{"compound": "Sr2CN2F2", "space_group": "P-3m1", "method": "HSE06+BSE", "binding energy of the lowest direct exciton [eV]": 1.322, "refractive index at 589 nm with excitons": 1.682}
{"compound": "S5SeW2Zr", "space_group": "Cm", "system": "ε_biax = +1.5% in the (001) plane", "method": "rVV10", "energy relative to the unstrained cell [meV/atom]": 3.174, "mean in-plane stress, positive in tension [GPa]": 1.582}